ωB97M-V/C-PCM//B3LYP-D4 gives the SiH3-H + H2O2 + F⁻ reaction in water oxidizing the Si-H bond (3 additional explicit waters, 1 M preassociated etchant, alternative (not the lowest) path, multistep oxidation) (remark: this method missed its lab check) a maximum Gibbs energy rise from the reactants or any minimum to a later transition state at 25 °C of 135.8 kJ/mol.
PBE0-D3(BJ)/SMD//B3LYP-D4 predicts that the oxidation of a model Si(100) site by ClO⁻ in water (Si-Si bond of SiH(OH)-Si, edge of a Si10 cage with H caps) (3 extra explicit H2O, [etchant] = 1 M, multistep oxidation pathway) (remark: this method missed its lab check; only the oxidant's O transfer was searched, and its Cl transfer may be much faster) has a maximum Gibbs energy rise from the reactants or any minimum to a later transition state at 25 °C of 42.1 kJ/mol and a log10(k_Eyring/s⁻¹) per bond at 25 °C with 1 mol/L etchant of 5.4.
DLPNO-CCSD(T)/CBS//B3LYP-D4 plus ωB97M-V/SMD solvation predicts that the aqueous cleavage of the Si-O bond of Si(CH3)(OH)2-OSiH3 (a cluster model of a low-k organosilicate) by F⁻ (2 further explicit waters, etchant at 1 mol/L, associative path) (remark: this method missed its lab check) has a maximum Gibbs energy rise from the reactants or any minimum to a later transition state at 25 °C of 48.5 kJ/mol and a log10(k_Eyring/s⁻¹) per bond at 25 °C with 1 mol/L etchant of 4.3.
ωB97M-V/SMD//B3LYP-D4 gives the aqueous cleavage of the Ge-Ge bond of Ge(GeH3)(OH)F-GeH3 (a cluster model of germanium) by HF (3 further explicit waters, etchant at 1 mol/L, an alternative to the lowest path found, associative path) (remark: this method missed its lab check; ωB97M-V's barriers for Ge and SiGe are far above those from measured etch rates) a maximum Gibbs energy rise from the reactants or any minimum to a later transition state at 25 °C of 142.2 kJ/mol.
DLPNO-CCSD(T)/CBS//B3LYP-D4 plus ωB97M-V/SMD solvation predicts that cleavage of SiF3-SiH2BH3⁻ at its Si-Si bond by OH⁻ in water, as a cluster model for boron-doped silicon (3 additional explicit H₂O, etchant at 1 mol L⁻¹, associative reaction path) (remark: this method missed its lab check; continuum solvation is poor at so high a charge) has a maximum Gibbs energy rise from the reactants or any minimum to a later transition state at 25 °C of 122.6 kJ/mol and a log10(k_Eyring/s⁻¹) per bond at 25 °C with 1 mol/L etchant of -8.7.
PBE0-D3(BJ)/SMD//B3LYP-D4 predicts that the silicon nitride wet-etch step in which water, aided by NH3, cleaves the Si-N bond of the model cluster Si(NH2)(OH)2-NH2 in aqueous solution (3 additional explicit H₂O, etchant at 1 mol L⁻¹, associative reaction path) (remark: this method missed its lab check; ωB97M-V's Si-N barriers are far below those from measured etch rates) has a maximum Gibbs energy rise from the reactants or any minimum to a later transition state at 25 °C of 49.6 kJ/mol and a log10(k_Eyring/s⁻¹) per bond at 25 °C with 1 mol/L etchant of 4.1.
ωB97M-V/SMD//B3LYP-D4 predicts that the aqueous cleavage of the Si-N bond of SiH(OH)2-NHSiH3 (a cluster model of silicon nitride) by H3PO4 with H3O⁺ (3 further explicit waters, etchant at 1 mol/L, its parts already together, associative path) (remark: this method missed its lab check; ωB97M-V's Si-N barriers are far below those from measured etch rates) has a maximum Gibbs energy rise from the reactants or any minimum to a later transition state at 25 °C of 20.6 kJ/mol and a log10 of the reaction rate per bond in 1/s from the Eyring equation at 25 °C with the preassociated etchant complex at 1 M of 9.2.
ωB97M-V/SMD//B3LYP-D4 predicts that the breaking of the Ge-Si bond in a cluster model of SiGe, GeH2(SiH3)-SiH3, on reaction with HF in the aqueous phase (direct mechanism with no adduct intermediate, 4 additional explicit waters, etchant concentration 1 mol/L) (remark: this method missed its lab check; ωB97M-V's barriers for Ge and SiGe are far above those from measured etch rates) has a maximum Gibbs energy rise from the reactants or any minimum to a later transition state at 25 °C of 172.1 kJ/mol, a log10(k_Eyring/s⁻¹) per bond at 25 °C with 1 mol/L etchant of -17.4 and a dilute-limit log k at 25 °C (k = second-order Eyring rate constant per bond in M⁻¹ s⁻¹) of -17.4.
ωB97M-V/C-PCM//B3LYP-D4 predicts that the breaking of the Si-O bond in a cluster model of SiO2, Si(OSiH3)2(OCH3)-OSiH3, on reaction with H3PO4 in the aqueous phase (3 extra explicit H2O, [etchant] = 1 M, second alternative to the lowest path found, associative) (remark: this method missed its lab check) has a maximum Gibbs energy rise from the reactants or any minimum to a later transition state at 25 °C of 80.7 kJ/mol.
r2SCAN-D4/SMD//B3LYP-D4 gives hydrolytic cleavage of the Si-O linkage of Si(CF3)(OH)2-OSiH3 by H3O⁺(aq) (cluster model, low-k film or silane monolayer) (3 additional explicit H₂O, etchant at 1 mol L⁻¹, associative reaction path) (remark: this method missed its lab check; probably too high, as the hydronium must stay beside the bond) a maximum Gibbs energy rise from the reactants or any minimum to a later transition state at 25 °C of 80.0 kJ/mol and a log10(k_Eyring/s⁻¹) per bond at 25 °C with 1 mol/L etchant of -1.2.
PBE0-D3(BJ)/SMD//B3LYP-D4 predicts that the aqueous cleavage of the Si-N bond of Si(NH2)3-NH2 (a cluster model of silicon nitride) by water (6 further explicit waters, in pure water, an alternative to the lowest path found, associative path) (remark: this method missed its lab check; ωB97M-V's Si-N barriers are far below those from measured etch rates) has a maximum Gibbs energy rise from the reactants or any minimum to a later transition state at 25 °C of 67.3 kJ/mol.
PBE0-D3(BJ)/SMD//B3LYP-D4 predicts that the aqueous cleavage of the Ge-H bond of Ge(SiH3)3-H (a cluster model of SiGe) by HF with H3O⁺ (3 further explicit waters, etchant at 1 mol/L, its parts already together, direct path with no adduct) (remark: this method missed its lab check; ωB97M-V's barriers for Ge and SiGe are far above those from measured etch rates) has a maximum Gibbs energy rise from the reactants or any minimum to a later transition state at 25 °C of 141.4 kJ/mol and a log10 of the reaction rate per bond in 1/s from the Eyring equation at 25 °C with the preassociated etchant complex at 1 M of -12.0.
ωB97M-V/C-PCM//B3LYP-D4 gives the aqueous Si(OH)F2-OSi(OH)3 + H2F3⁻ reaction (Si–O cleavage, SiO2 cluster model) (3 additional explicit H₂O, etchant at 1 mol L⁻¹, alternative pathway (associative) rather than the lowest found) (remark: this method missed its lab check) a maximum Gibbs energy rise from the reactants or any minimum to a later transition state at 25 °C of 32.1 kJ/mol.
LC-ωPBE-D3(BJ)/SMD//B3LYP-D4 gives the aqueous cleavage of the Si-N bond of SiF3-NHSi(CH3)3 (a cluster model of SiCN) by HF (3 further explicit waters, etchant at 1 mol/L, associative path) (remark: this method missed its lab check; ωB97M-V's Si-N barriers are far below those from measured etch rates) a maximum Gibbs energy rise from the reactants or any minimum to a later transition state at 25 °C of 70.0 kJ/mol and a log10(k_Eyring/s⁻¹) per bond at 25 °C with 1 mol/L etchant of 0.5.
r2SCAN-D4/SMD//B3LYP-D4 predicts that the aqueous hydrolysis of the silicon model compound Si(SiH3)F2-SiH3 at the Si-Si bond (associative pathway in pure water, 6 extra explicit H2O) (remark: this method missed its lab check) has a maximum Gibbs energy rise from the reactants or any minimum to a later transition state at 25 °C of 59.8 kJ/mol and a log10(k_Eyring/s⁻¹) per bond at 25 °C in pure water of 2.3.
LC-ωPBE-D3(BJ)/SMD//B3LYP-D4 gives the cleavage of the B–O bond in the borosilicate glass model cluster B(OH)2-OSi(OH)3 by aqueous HF (2 additional explicit H₂O, etchant at 1 mol L⁻¹, associative reaction path) (remark: this method missed its lab check) a maximum Gibbs energy rise from the reactants or any minimum to a later transition state at 25 °C of 62.8 kJ/mol and a log10(k_Eyring/s⁻¹) per bond at 25 °C with 1 mol/L etchant of 1.8.
ωB97M-V/C-PCM//B3LYP-D4 predicts that the aqueous cleavage of the Si-N bond of Si(NH2)2(OH)-NH2 (a cluster model of silicon nitride) by HF with H3PO4 (3 further explicit waters, etchant at 1 mol/L, its parts already together, associative path) (remark: this method missed its lab check; ωB97M-V's Si-N barriers are far below those from measured etch rates) has an effective activation Gibbs energy at 25 °C (maximum rise above the lowest preceding minimum, reactants and off-path minima included) of 56.9 kJ/mol and a log10 of the reaction rate per bond in 1/s from the Eyring equation at 25 °C with the preassociated etchant complex at 1 M of 2.8.
ωB97M-V/C-PCM//B3LYP-D4 gives the attack of water on silicon (modeled by the Si(SiH3)2F-H cluster), aided by NH3(aq), with rupture of the Si–H bond (3 additional explicit H₂O, etchant at 1 mol L⁻¹, associative reaction path) (remark: this method missed its lab check) a maximum Gibbs energy rise from the reactants or any minimum to a later transition state at 25 °C of 57.8 kJ/mol and a log10(k_Eyring/s⁻¹) per bond at 25 °C with 1 mol/L etchant of 2.7.
ωB97M-V/SMD//B3LYP-D4 predicts that the aqueous cleavage of the Ge-O bond of Ge(OH)-OGeOH (a cluster model of GeO) by HF2⁻ (3 further explicit waters, etchant at 1 mol/L, associative path) (remark: this method missed its lab check) has an effective activation Gibbs energy at 25 °C (maximum rise above the lowest preceding minimum, reactants and off-path minima included) of 55.5 kJ/mol, a log10(k_Eyring/s⁻¹) per bond at 25 °C with 1 mol/L etchant of 3.1 and a dilute-limit log k at 25 °C (k = second-order Eyring rate constant per bond in M⁻¹ s⁻¹) of 7.3.
r2SCAN-D4/SMD//B3LYP-D4 predicts that the aqueous cleavage of the Si-O bond of Si(OH)2F-OSi(OH)3 (a cluster model of SiO2) by HF2⁻ (no further explicit waters, etchant at 1 mol/L, associative path) (remark: this method missed its lab check; with so few waters the barrier may be far off) has a maximum Gibbs energy rise from the reactants or any minimum to a later transition state at 25 °C of 37.3 kJ/mol and a log10(k_Eyring/s⁻¹) per bond at 25 °C with 1 mol/L etchant of 6.3.
PBE0-D3(BJ)/SMD//B3LYP-D4 predicts that the aqueous TaO(OH)2-OTaO(OH)2 + OH⁻ reaction (Ta–O cleavage, Ta2O5 cluster model) (with 4 extra water molecules treated explicitly, 1 mol L⁻¹ etchant, via hydrolysis) (remark: this method missed its lab check; the metal has fewer neighbors than in many solids, so may react far more easily than its film; the metal may hold too few waters; ωB97M-V's barriers on metals are below measured ones; forms with a further bridge, which can be much lower, were left out) has a maximum Gibbs energy rise from the reactants or any minimum to a later transition state at 25 °C of 52.7 kJ/mol and a log10(k_Eyring/s⁻¹) per bond at 25 °C with 1 mol/L etchant of 3.6.
r2SCAN-D4/SMD//B3LYP-D4 gives the aqueous cleavage of the Si-Sb bond of SiH2(OH)-SbH2 (a cluster model of antimony-doped silicon) by water (helped by NH3) (3 additional explicit H₂O, etchant at 1 mol L⁻¹, associative reaction path) (remark: this method missed its lab check) a maximum Gibbs energy rise from the reactants or any minimum to a later transition state at 25 °C of 45.5 kJ/mol and a log10(k_Eyring/s⁻¹) per bond at 25 °C with 1 mol/L etchant of 4.8.
ωB97M-V/SMD//B3LYP-D4 predicts that the aqueous cleavage of the Si-O bond of Si(OSiH3)2(O⁻)-OSiH3 (a cluster model of SiO2 in an alkali) by OH⁻ (3 additional explicit H₂O, etchant at 1 mol L⁻¹, associative reaction path) (remark: this method missed its lab check; continuum solvation is poor at so high a charge) has a maximum Gibbs energy rise from the reactants or any minimum to a later transition state at 25 °C of 77.3 kJ/mol, a log10(k_Eyring/s⁻¹) per bond at 25 °C with 1 mol/L etchant of -0.7 and a dilute-limit log k at 25 °C (k = second-order Eyring rate constant per bond in M⁻¹ s⁻¹) of -0.7.
PBE0-D3(BJ)/SMD//B3LYP-D4 predicts that the aqueous oxidation of the Si-Ge bond of SiH2-Ge on an edge of a ten-atom cage cut from silicon and capped with H, as on a (100) face, with Si elsewhere (a cluster model of SiGe) by peracetic acid (pathway other than the lowest located, oxidation via two or more elementary steps, 3 additional waters treated explicitly, 1 molar etchant) (remark: this method missed its lab check; ωB97M-V's barriers for Ge and SiGe are far above those from measured etch rates) has a maximum Gibbs energy rise from the reactants or any minimum to a later transition state at 25 °C of 101.9 kJ/mol.
ωB97M-V/C-PCM//B3LYP-D4 predicts that the aqueous oxidation of the Si-Si bond of Si(OSiH3)(SiH3)(OH)-SiH3 (a cluster model of silicon with oxygen) by peracetic acid (3 further explicit waters, etchant at 1 mol/L, a second alternative to the lowest path found, one-step oxidation) (remark: this method missed its lab check) has a maximum Gibbs energy rise from the reactants or any minimum to a later transition state at 25 °C of 99.8 kJ/mol.
r2SCAN-D4/SMD//B3LYP-D4 gives the aqueous-phase scission of the Si-C linkage by OH⁻ in the Si(OH)3-CH3 cluster representing an organosilicate low-κ dielectric (4 additional explicit H₂O, etchant at 1 mol L⁻¹, associative reaction path) (remark: this method missed its lab check; B3LYP-D4 and ωB97M-V disagree, so the saddle may be misplaced) a maximum Gibbs energy rise from the reactants or any minimum to a later transition state at 25 °C of 137.8 kJ/mol and a log10(k_Eyring/s⁻¹) per bond at 25 °C with 1 mol/L etchant of -11.4.
ωB97M-V/SMD//B3LYP-D4 predicts that the aqueous cleavage of the Si-N bond of SiF3-N(CH3)2 (a cluster model of SiCN) by HF with H3O⁺ (3 further explicit waters, etchant at 1 mol/L, its parts already together, an alternative to the lowest path found, associative path) (remark: this method missed its lab check; ωB97M-V's Si-N barriers are far below those from measured etch rates) has a maximum Gibbs energy rise from the reactants or any minimum to a later transition state at 25 °C of 70.8 kJ/mol.
ωB97M-V/C-PCM//B3LYP-D4 predicts that the aqueous cleavage of the Si-O bond of Si(OH)3-OB(OH)2 (a cluster model of borosilicate glass) by HO2⁻ (keeping its O-O bond) (3 additional explicit H₂O, etchant at 1 mol L⁻¹, associative reaction path) (remark: this method missed its lab check) has a maximum Gibbs energy rise from the reactants or any minimum to a later transition state at 25 °C of 47.5 kJ/mol and a log10(k_Eyring/s⁻¹) per bond at 25 °C with 1 mol/L etchant of 4.5.
ωB97M-V/C-PCM//B3LYP-D4 gives Si–N scission by OH⁻(aq) at SiF2-NH in cyclo-SiF2NH(SiH2NH)3 (Si3N4 cluster model) (3 additional explicit H₂O, etchant at 1 mol L⁻¹, alternative pathway (associative) rather than the lowest found) (remark: this method missed its lab check; ωB97M-V's Si-N barriers are far below those from measured etch rates) a maximum Gibbs energy rise from the reactants or any minimum to a later transition state at 25 °C of 64.8 kJ/mol.
ωB97M-V/SMD//B3LYP-D4 gives aqueous-phase oxidation of the Si-Si bond of SiH(OSiH3)2-SiH3 (Si native-oxide cluster model) by H2O2 + NH3 (3 extra explicit H2O, preassociated etchant at 1 mol/L, multistep oxidation) (remark: this method missed its lab check; rough, as its top isn't a saddle) a maximum Gibbs energy rise from the reactants or any minimum to a later transition state at 25 °C of 57.4 kJ/mol and a log10 of the reaction rate per bond in 1/s from the Eyring equation at 25 °C with the preassociated etchant complex at 1 M of 2.7.
PBE0-D3(BJ)/SMD//B3LYP-D4 predicts that the aqueous cleavage of the Si-O bond of Si(OSi(OH)3)2F-OSi(OH)3 (a cluster model of SiO2) by OH⁻ (3 additional explicit H₂O, etchant at 1 mol L⁻¹, alternative pathway (associative) rather than the lowest found) (remark: this method missed its lab check) has a maximum Gibbs energy rise from the reactants or any minimum to a later transition state at 25 °C of 62.1 kJ/mol.
ωB97M-V/SMD//B3LYP-D4 gives the aqueous oxidation of the Ge-Ge bond of GeH-Ge at a corner of a ten-atom cage cut from germanium and capped with H, as on a (111) face (a cluster model of germanium) by HO2⁻ (3 extra explicit H2O, [etchant] = 1 M, multistep oxidation pathway) (remark: this method missed its lab check; ωB97M-V's barriers for Ge and SiGe are far above those from measured etch rates) a maximum Gibbs energy rise from the reactants or any minimum to a later transition state at 25 °C of 117.7 kJ/mol, a log10(k_Eyring/s⁻¹) per bond at 25 °C with 1 mol/L etchant of -7.8 and a dilute-limit log k at 25 °C (k = second-order Eyring rate constant per bond in M⁻¹ s⁻¹) of -7.8.